We ran r2SCAN+rVV10 on rhombohedral La8Ru3I4 in R-3m and found that its signed distance to the hull of all other phases (positive above) is -3 meV/atom and its electronic density of states at the Fermi level N(EF) is 0.53 per eV per atom.

We ran PBE on orthorhombic Mo4PtB4 in P2221 and found that its signed distance to the hull of all other phases (positive above) is 38 meV/atom.

When Cs6NaBiTe in P-6 is calculated with PBE, the signed distance to the hull of all other phases (positive above) is 27 meV/atom.

We ran r2SCAN on trigonal La2NiH6 in P3m1 and found that its signed distance to the hull of all other phases (positive above) is 51 meV/atom.

We ran r2SCAN on Au2In3Sb in I-42d and found that its signed distance to the hull of all other phases (positive above) is 49 meV/atom and its electronic density of states at the Fermi level N(EF) is 0.32 per eV per atom.

When PbS2O7 in P-1 is calculated with r2SCAN+rVV10, the signed distance to the hull of all other phases (positive above) is -3 meV/atom.

We ran r2SCAN on orthorhombic Rb3NiO3 in Amm2 and found that its signed distance to the hull of all other phases (positive above) is 45 meV/atom.

When rhombohedral K2MnIrO6 in R3 is calculated with r2SCAN, the signed distance to the hull of all other phases (positive above) is 62 meV/atom.

When triclinic Ge4Te2SeS in P1 is calculated with PBE, the signed distance to the hull of all other phases (positive above) is 24 meV/atom.

When rhombohedral Tb2PdAl3 in R-3m is calculated with PBE, the signed distance to the hull of all other phases (positive above) is 14 meV/atom.

We ran r2SCAN+U on tetragonal ZnCo4O5 in I-4 and found that its signed distance to the hull of all other phases (positive above) is 9 meV/atom.

We ran r2SCAN+U+rVV10 on monoclinic Mn2MoO4 in C2/c and found that its signed distance to the hull of all other phases (positive above) is 0 meV/atom.

When InAlTe3 in Cc is calculated with r2SCAN+rVV10, the signed distance to the hull of all other phases (positive above) is -3 meV/atom.

When Y4Ni4Si7 in Cmcm is calculated with r2SCAN, the signed distance to the hull of all other phases (positive above) is 17 meV/atom and the electronic density of states at the Fermi level N(EF) is 0.38 per eV per atom.

When Ba3SrCuO5 in Cmcm is calculated with r2SCAN, the signed distance to the hull of all other phases (positive above) is 36 meV/atom.

When monoclinic lithium nitridoborate (Li3BN2) in C2/m is calculated with r2SCAN+rVV10, the signed distance to the hull of all other phases (positive above) is 31 meV/atom and the atomisation energy per atom is 4.41 eV atom⁻¹.

We ran r2SCAN+U on rhombohedral Pd3V2F12 in R-3 and found that its signed distance to the hull of all other phases (positive above) is 82 meV/atom.

When monoclinic Y2O2(TeO3) in P21 is calculated with PBE, the signed distance to the hull of all other phases (positive above) is 33 meV/atom.

We ran r2SCAN+U on triclinic CdFeO3 in P-1 and found that its signed distance to the hull of all other phases (positive above) is 74 meV/atom.

When 15R-silicon carbide in R3m is calculated with PBE, the signed distance to the hull of all other phases (positive above) is 2 meV/atom.